[PBEsol] V3CuN (Pm-3m), on the lattice of Co3CuN (remark: without LO-TO splitting): highest zone-center phonon = 964 cm⁻¹